Computed values

Formula	Symmetry	Case	Functional	Remark	Result
clean NiSi(010) slab (Miller indices referred to the Pnma cell with b shortest)	-	Si atom (bonded to O and 3 C) of intact adsorbed SiMe3(OMe), coverage 0.89 × 10¹⁴ cm⁻²	PBEsol ΔSCF on r2SCAN+rVV10 geometries	not checked against measurements; the thin slab distorts; the surface is metastable, as it has a lower form; the hole is probably overscreened in this small cell	core-level Si 2p3/2 binding-energy shift (relative to Si bonded to O and 3 C in gaseous SiMe3(OMe), after adding the adsorbate-free surface's work function) 0.45 eV
zinc-blende CdS	F-43m	Na on Cd's site	DD-RSH-CAM	-	Na–S nearest-neighbour bond length for charge +1 2.54 Å; magnitude of the Na displacement from its lattice site for defect charge +1 0.71 Å; Na–S nearest-neighbour bond length for charge -1 2.62 Å; magnitude of the Na displacement from its lattice site for defect charge -1 0.05 Å
a-InGaZnO₄ at a low density of 5.24 g/cm³	-	O atom (bonded to 3 Ga at 1.84 to 1.93 Å), defect-free quenched configuration #3	r2SCAN with semicore states	such values missed their lab check; a learned potential made the glass	¹⁷O QCC (C_Q) 5.87 MHz
corundum (alumina)	-	Ruᵢ defect, N↑ − N↓ equivalent to 1 μB at q = +1 and 2 μB at q = 0	hybrid DFT (HSE06)	the spin is unsure; from an extrapolated curve; such barriers missed their lab check, and real ones can be far lower	classical barrier to electron trapping by the defect in charge state +1, from configuration-coordinate curves 0.01 eV
amorphous gallium zinc oxide with an atomic Ga:Zn ratio of 1:5	-	Zn atom (neighbours O at 1.88, 1.92, 1.99 and 2.20 Å; nearest metal Zn at 2.62 Å; 4.67 Å from the defect) at an O vacancy (charge +1; the missing O was bonded to 5 Zn; nearest metals Zn at 2.2 Å, Zn at 2.2 Å, Zn at 2.3 Å, Zn at 2.4 Å and Zn at 2.7 Å)	DFT (r2SCAN)	a learned potential made the glass; it may ionize in a larger cell; this form is never the stable one in HSE06	s-channel spin population in the atom's projector augmented-wave sphere 0.003 electrons; p component of the local spin magnetization in the PAW sphere 0.003 electrons; d component of the site-projected spin magnetisation (PAW sphere) 0.003 electrons
Sb-doped 4H-SiC (P6₃mc, 1.0×10²¹ cm⁻³, 2.08% of C sites substituted)	-	dopants: neutral and periodic, site: hexagonal, neighbors: 4 Si, lattice: undoped r2SCAN, site symmetry: 3m, SOC: off	DFT (r2SCAN)	not checked against measurements; another form is close in energy, and other methods may prefer it	shift of the lowest split CBM level upon doping -0.470 eV; CB-edge spectral weight in the lowest split level 23 %; energy of the second-lowest split conduction-band-edge level in the doped crystal relative to the undoped edge -0.078 eV; CB-edge spectral weight in the 2nd-lowest split level 8 %; energy shift upon doping of the third-lowest level of the split conduction band minimum 0.011 eV; spectral weight of the third-lowest level into which the conduction band edge splits 64 %
Ge at the Σ9 symmetric tilt grain boundary with [11̄0] tilt axis and (221) habit plane in fcc Cu	-	areal solute density 1/0.77 nm⁻²	RPBE	the same calculation in r2SCAN missed its lab check	energy change on moving the solute from a substitutional site in bulk Cu to the most stable segregation site -0.19 eV
extra Al atom in densified amorphous SiO₂	-	defect charge 0, energetically preferred site of each cell, arithmetic mean over cells	r2SCAN+rVV10 on r2SCAN geometries	not checked against measurements; the glass is a bond-switching model	formation energy in the Al-rich limit (bulk Al reference) 1.60 eV; insertion energy relative to an isolated Al atom -2.13 eV
Si₀.₅Ge₀.₅(100)-(2×1) with one F per dimer atom	-	etch step F2(g) → F (on a further Ge) + F (on a further Si), with the surface's Ge-Si parted (the first reaction of F2 near the Si-Ge back bond of (*Ge)SiF3; once the site has reacted with 2 F2), at a site where one Ge atom starts bonded to Si at 2.36, Ge at 2.43, Ge at 2.44, Ge at 2.45 Å, 1.22 nm² cell	transition-state theory on HSE06-D3(BJ)//r2SCAN+rVV10	r2SCAN+rVV10 missed its lab check on barriers; another bond may react more easily; one random arrangement of the alloy; the saddle may be that of another motion	log10 of the rate of passing over the activation barrier in s⁻¹ per available site, gas reactant at 1 Torr, 25 °C 1.5; log10 of the rate of passing over the activation barrier in s⁻¹ per available site, gas reactant at 1 Torr, 250 °C 2.3; log10 of the rate of passing over the activation barrier in s⁻¹ per available site, gas reactant at 1 Torr, 600 °C 2.9
gas-phase reaction Cu2Cl2 → 2 CuCl	-	-	optB88-vdW//PBE0-D3(BJ)	not checked against measurements	298 K dissociation enthalpy 190.8 kJ mol⁻¹
a bilayer of GaSe-type In2SSe (Se-In-In-S from the bottom) on InSe in AbbA BccB stacking	-	sites lettered from the bottom, anions in capitals, strained to a common lattice	rev-vdW-DF2	not checked against measurements	absolute VBM position (referenced to the vacuum above) -6.127 eV; conduction-band minimum (CBM) measured from the upper-surface vacuum level -5.129 eV
amorphous indium zinc oxide with an atomic In:Zn ratio of 1:5	-	Zn atom (bonded to 4 O at 1.91 to 2.12 Å), defect-free quenched configuration #2	DFT (r2SCAN)	such values missed their lab check; a learned potential made the glass	C_Q(⁶⁷Zn) 26.1 MHz; η (EFG) 0.78
surface of dried amorphous SiO₂, with exposed Si atoms under strain and 1.4 free OH per square nanometre	-	C atom (bonded to H, 2 C and Hf; one of 8 alike) of intact adsorbed Hf(MeCp)2Me(OMe), coverage 0.69 × 10¹⁴ cm⁻²	HSE06 ΔSCF on r2SCAN+rVV10 geometries	not checked against measurements; one small patch, and a learned potential made the glass; the surface is metastable, as it has a lower form	core-level C 1s binding-energy shift (relative to C bonded to H, 2 C and Hf in gaseous Hf(MeCp)2Me(OMe), 1.41, 1.42 and 2.53 Å from its heavy neighbours) -0.08 eV
Al3Zr	Pm-3m	0.2 at.% excess Zr	PBEsol + dilute-defect thermodynamics	the same calculation in r2SCAN missed its lab check on diffusion in compounds	Q_eff (E_f + E_m) for diffusion via Al vacancies at 300 °C 1.43 eV; Q_eff (E_f + E_m) for diffusion via Zr vacancies at 300 °C 4.80 eV; Arrhenius activation energy of Al antisite-vacancy pair diffusion at 300 °C, including defect formation and migration 7.27 eV; Arrhenius activation energy of Zr antisite-vacancy pair diffusion at 300 °C, including defect formation and migration 1.48 eV; apparent activation energy for interstitial-mediated diffusion at 300 °C, Al interstitial, formation plus migration 3.80 eV; apparent activation energy for interstitial-mediated diffusion at 300 °C, Zr interstitial, formation plus migration 4.78 eV
a-Si₃N₄ with an areal density of 4.3 per nm² for NH₂ and 4.3 per nm² for NH	-	trimethoxy(phenyl)silane adsorbed, 1.16 nm² surface unit cell	transition-state theory on rev-vdW-DF2//r2SCAN+rVV10	not checked against measurements; one patch of a glass that a learned potential made; the reference surface relaxed to a lower form; the slab has a lower form	Arrhenius activation energy of molecular desorption at 250 °C 0.79 eV; log10 k_des (k_des in s⁻¹) for desorption of the intact molecule at 150 °C 9.1; log10 k_des (k_des in s⁻¹) for desorption of the intact molecule at 250 °C 11.0; log10 k_des (k_des in s⁻¹) for desorption of the intact molecule at 350 °C 12.2; log10 k_des (k_des in s⁻¹) for desorption of the intact molecule at 450 °C 13.0
rhombohedral LaAlO3	R-3c	vacancy of Al next to a vacancy of O, charge -1, atom: O with 1 Al at 1.83 Å and 4 La at 2.39 to 2.76 Å, 2.0 Å from the defect	PBEsol ΔSCF on r2SCAN geometries	such values missed their lab check	O 1s core-level shift (CLS) referenced to the ideal bulk crystal -0.96 eV
polar dissociation of an isolated WCl(OH) molecule to W(OH)⁺ and Cl⁻ by electron impact	-	-	CCSD(T)//ωB97X-D3(BJ)	not checked against measurements; a ground state's spin is unsure	thermodynamic threshold (T = 0 K) 8.67 eV
gallium arsenide	-	Cuᵢ defect, net charge +1 e	DFT (r2SCAN)	such values missed their lab check, which had only other elements; one k-point can split like atoms by about 0.3 eV	initial-state Ga 2p BE shift vs. the perfect crystal (avg. of 6 atoms, 2.9 Å from defect center) 0.33 eV
monoclinic (P21/c) Hf0.5Zr0.5O2 with In on 12.5% of the cation sites and Ta on 12.5% of the cation sites	-	stress-free, one quasi-random Hf12Zr12In4Ta4O64 cell	DFT (LDA)	-	mean static dielectric constant at fixed strain 19.2; minimum principal static dielectric constant (clamped, constant strain) 15.5; intermediate principal value of the clamped static dielectric tensor 20.3; largest principal static dielectric constant at fixed strain 21.7
clean Rh(111)	-	C atom (bonded to H and C, and to 2 Rh of the surface; one of 2 alike) of intact adsorbed C2H2, coverage 1.01 × 10¹⁴ cm⁻²	RPBE ΔSCF on r2SCAN+rVV10 geometries	-	C 1s core-level binding energy relative to E_F (calibrated against one experimental peak) 283.53 eV
single Cu adatom on one layer of pseudomorphic Ir on Ru(0001)	-	-	transition-state theory on PBEsol with r2SCAN+rVV10's prefactor	not checked against measurements; the added element's arrangement is assumed	single-path hopping rate in the most favourable direction at 25 °C 1.1e+10 s⁻¹; single-path hopping rate in the most favourable direction at 100 °C 3.1e+10 s⁻¹; single-path hopping rate in the most favourable direction at 250 °C 1e+11 s⁻¹
Ga,Nb-codoped polar orthorhombic ZrO₂ (Pca2₁) with 6.25% Ga and 6.25% Nb on the cation sites	-	fully relaxed, single Zr₂₈Ga₂Nb₂O₆₄ SQS	DFT (LDA)	not checked against measurements	isotropic aggregate bulk modulus, (K_V + K_R)/2 210 GPa; Hill-averaged shear modulus 102 GPa
CuAu-I ordered InGaAs₂	P4̄m2, #115	Tiᵢ migration, an ordered alloy, path: the lowest for long-range travel within one plane, charge +2	DFT (r2SCAN)	a rival form or path lies close; not checked against measurements	lowest principal value of the migration dipole tensor, P_saddle − ⟨P_ground⟩ with the ground state averaged over its orientations (positive when it dilates the lattice) 3.8 eV; second-largest eigenvalue of the migration dipole tensor P_sad − ⟨P_gs⟩, ground state averaged over its orientations, positive sign for dilation 4.1 eV; max. principal value of the migration dipole tensor, transition state minus orientational average of the ground state (> 0 for expansion) 6.8 eV
isolated slab with 5 metal-atom layers built from bulk P42/nmc ZrO₂ in the (101) orientation	-	indexing cell 3.6 Å × 3.6 Å × 5.2 Å, HCl uptake of 3 per 45 Å² per side	r2SCAN+rVV10	the same calculation in HSE06 missed its lab check; sensitive to the arrangement of H; the k-mesh can miss a band edge	depth of the bulk valence band maximum below the average of the two surface vacuum levels 8.46 eV
hydroxylated monoclinic HfO2(001), with 7.6 bridging OH per nm², after replacing 1.9 OH per nm² by F	-	1.05 nm² cell	r2SCAN+rVV10	-	n_bb,broken per simulation cell 0.0
4H-silicon carbide	-	Bᵢ migration, path: the lowest for long-range travel within one plane, charge +1	DFT-PBEsol	not checked against measurements	migration barrier 1.25 eV; pressure derivative of the migration barrier, dE_m/dP 8.8 Å³; slope of migration energy vs. tensile biaxial strain in the (001) plane -122 meV/%; minimum strain derivative of the migration barrier over orientations, uniaxial stress along [100] (tensile strain positive) -72 meV/%; max. dE_m/dε over orientations (uniaxial stress ∥ [100], tensile ε > 0) -36 meV/%
bare monoclinic WO3(001)	-	ordered monolayer of the carboxylic acid C3H6O2 (R-COOH → RCOO* + H*, R = ethyl, H* on a surface anion), 3.69 molecules per nm², 2 per cell	optB88-vdW on rev-vdW-DF2 geometries	this kind of calculation missed its lab check; such changes were mostly too negative; protons moved, so the layer isn't quite the equation's product	ΔΦ (vacuum level shift, no band bending) -2.03 eV
BCl₃ on GaN(0001) with the top Ga atoms 75% OH- and 25% H₂O-covered	-	coverage 0.95 per nm², reacted: split into BOHCl2 (with OH from the surface, unbound) and Cl (on Ga), 1 B-Cl bond opened	RPBE-D3//r2SCAN+rVV10	not checked against measurements; the slab has an unscreened polarization field; the surface is metastable, as it has a lower form; other products may be lower	reactive adsorption energy relative to the gas-phase molecule (negative = exothermic) -1.67 eV
amorphous 5:1:6 indium-gallium-zinc oxide	-	O atom (bonded to 3 In and 1 Zn; 3.21 Å from the defect) at interstitial H (charge +1; as a hydroxyl; nearest metals Zn at 2.5 Å, In at 2.5 Å, Ga at 2.6 Å, Zn at 2.7 Å and Zn at 3.0 Å)	LAK on r2SCAN geometries	such values missed their lab check; a learned potential made the glass; includes a lasting rearrangement of the glass	¹⁷O QCC (C_Q) -0.68 MHz
Y,Gd-codoped polar orthorhombic (Pca2_1) Hf₀.₅Zr₀.₅O₂ with Y on 6.25% and Gd on 6.25% of the cation sites and compensating vacancies on 3.12% of the O sites	-	fully relaxed, single Hf₁₄Zr₁₄Y₂Gd₂O₆₂ SQS	DFT (r2SCAN)	not checked against measurements	lattice parameter a 5.281 Å; unit-cell dimension along the b axis 5.093 Å; c lattice parameter 5.145 Å
gas-phase reaction TeH(OEt) → Te + EtOH	-	-	CCSD(T)//PBE0-D3(BJ)	not checked against measurements; spin-orbit coupling is treated only roughly	reaction enthalpy change, ΔH_rxn (298 K) 42.2 kJ mol⁻¹
a single Ru adatom on two layers of pseudomorphic Nb on Ta(110)	-	-	DFT-PBEsol	not checked against measurements; the added element's arrangement is assumed	E_a for hopping along the fast-diffusion direction 0.491 eV